Calculated properties

[HSE06] Pu3O5N (C2/c): calculated least direct gap = 0.72 eV
[HSE06] K2Nd2IrO7 (R-3c) (remark: 4f levels left out): calculated least direct gap = 2.07 eV
[HSE06] rhombohedral Na4BeP2 (R-3m): calculated least direct gap = 1.80 eV, calculated band gap with spin-orbit coupling = 1.65 eV
[HSE06] rhombohedral K2Zr(IO3)6 (R-3): calculated least direct gap = 4.97 eV, calculated band gap with spin-orbit coupling = 4.69 eV, calculated least direct gap with spin-orbit coupling = 4.89 eV